Simulation summary

Crystal, Space group, Case, Functional, Result
anatase titanium dioxide, I4_1/amd, -1% equibiaxial strain in (001), Buckingham (force field), "energy relative to the unstrained cell 3.083 meV/atom; mean in-plane stress, positive in tension -4.402 GPa"
antifluorite Li2Se, Fm-3m, -, HSE06+D3(BJ), theoretical band gap 3.83 eV